TmAgF4 (P4/nbm); DFT-HSE06 (remark: 4f levels left out); theoretical band-gap energy 4.76 eV